Calculated properties

| Compound | Space group | System | Method | Remark | Result |
|---|---|---|---|---|---|
| LiCaYBr6 | P-31c | Ca on Li's site | r2SCAN+rVV10 with HSE06 band edges | further charges may be stable | trap level E_t − E_v (+/0) 4.17 eV; trap depth E_c − E_t (+/0) 1.05 eV |
| B20 RuGe | - | substitutional Ga on the Ge site (Ga_Ge), in the growth environment that most promotes this defect | r2SCAN with HSE06 band edges | - | ΔE_f(q = 0) with the Fermi energy at the VBM 0.24 eV; ΔE_f(q = -1) with the Fermi energy at the VBM 0.25 eV |
| Ca2ZnN2 | #139 | substitutional Tm on the Ca site (Tm_Ca), in the growth environment that most promotes this defect | r2SCAN with HSE06 band edges | further charges may be stable | ΔE_f(q = +1) with the Fermi energy at the VBM -0.47 eV; ΔE_f(q = 0) with the Fermi energy at the VBM 1.00 eV |
| C15 TaCr2(100) surface | - | terminated by half a layer of Ta over 2 Cr | r2SCAN | - | average surface energy of the two slab faces 3.75 J/m2; directionally averaged mean tensile surface stress f 3.5 N/m |
| CsCdAsSe3 | #14 | substitutional Li on the Cd site (Li_Cd), in the growth environment that most promotes this defect | r2SCAN+rVV10 with HSE06 band edges | further charges may be stable | formation energy with the Fermi level at midgap -0.13 eV |
| Th2O(PO4)2 | Cmce | Cl on O's site, site 4a at 0 0 0, in the growth that favours it most | r2SCAN with HSE06 band edges | - | formation energy with the Fermi level at midgap 0.48 eV |
| BaMg2P2(0001) surface | #164 | terminated by Mg over P | r2SCAN+rVV10 | - | average surface stress (f_xx + f_yy)/2 (positive in tension) 1.0 N/m |
| Ba3SnTeS4 | #63 | Sn-on-Ba antisite (Sn_Ba), 4c lattice site at (0, 0.05, 0.25) in reduced coordinates | r2SCAN+rVV10 with HSE06 band edges | further charges may be stable; From another starting structure this defect rearranged the whole cell, so a lower form exists, its energies are upper limits, and its levels may be wrong | number of unpaired electrons per defect of charge +2 0.00; number of unpaired electrons per defect of charge +1 1; number of unpaired electrons per defect of charge 0 0.00 |
| EuTc2O8 | #164 | - | r2SCAN+rVV10 | - | single-layer total magnetization 7 μB per formula unit; out-of-plane distance between a layer's outermost nuclei 7.12 angstrom; relaxation strain of the exfoliated layer -1.4 %; center-to-center distance between adjacent layers in the bulk 4.90 angstrom; minimum interatomic separation between neighbouring layers 3.14 angstrom |
| TaWIr6(10-11) surface | #187 | terminated by 2 Ir over WIr | r2SCAN | - | work function φ 4.75 eV |
| VPS4(001) surface | #12 | terminated by 2 S over S | r2SCAN+rVV10 | - | outward shift δz of outer S atoms with respect to mid-slab 0.03 angstrom |
| RbZn2(HPO4)(PO4) | #2 | substitutional N on the O site (N_O), Wyck. 2i, x/a = 0.43, y/b = 0.7, z/c = 0.55 | HSE06 | - | trap level E_t − E_v (+/0) 0.40 eV; trap depth E_c − E_t (+/0) 5.56 eV; trap level E_t − E_v (0/-) 2.99 eV; trap depth E_c − E_t (0/-) 2.97 eV |
| α-quartz SiO2 | #154 | substitutional Hf on the Si site complexed with a K interstitial (Hf_Si–K_i) | HSE06 | the host may rearrange around Hf_Si–K_i(-1); the host may rearrange around K_i(-1) | E_b ((Hf_Si–K_i)′ from Hf_Si^× + K_i′, energy released on pairing) 0.72 eV |
| monoclinic As2Se3 | P21/c | interstitial As | r2SCAN+rVV10 with HSE06 band edges | further charges may be stable | number of unpaired electrons per defect of charge +3 0.00; number of unpaired electrons per defect of charge +2 1; number of unpaired electrons per defect of charge +1 0.00 |
| SiSe2 | P21/c | interstitial Si, in the growth that favours it most | r2SCAN+rVV10 with HSE06 band edges | - | ΔE_f(q = +2) with the Fermi energy at the VBM 0.33 eV; ΔE_f(q = +1) with the Fermi energy at the VBM 1.10 eV; ΔE_f(q = 0) with the Fermi energy at the VBM 2.02 eV; ΔE_f(q = -1) with the Fermi energy at the VBM 4.29 eV; ΔE_f(q = -2) with the Fermi energy at the VBM 7.07 eV |
| CuZrTiSe4 | Imma | Cu migration by the interstitial mechanism, path: the easiest that leads in all three directions | r2SCAN on a learned potential's paths | - | migration energy for three-dimensional diffusion 0.31 eV |